Computed values

MoO3(10-10) slab (P63/m, #176)
functional: r2SCAN+U+rVV10
IP: 8.4 eV
lab value: MoO3 (Pnma): ionisation energy 9.5 eV

AlRhO3(11-20) slab (R3c, #161)
functional: r²SCAN
IP: 5.7 eV